Within BEEF-vdW, Fe3Mn [P2/m] is found to have a near-Fermi-level density of states (DOS, window half-width ≈ 0.2 eV) of 1.018 states/eV per atom, a Fermi velocity averaged over the Fermi surface of 2.622 10⁵ m/s, a spin polarisation near the Fermi level of 46.88 % and a maximum atom-resolved spin moment of 2.240 μB.
Ni2In3 [P-3m1] (+2.4% uniaxial strain along [0001], other dimensions held) was studied in SG4, where its near-Fermi-level density of states (DOS, window half-width ≈ 0.2 eV) equals 0.333 states/eV per atom and its uniaxial normal stress (compression negative) equals 4.734 GPa.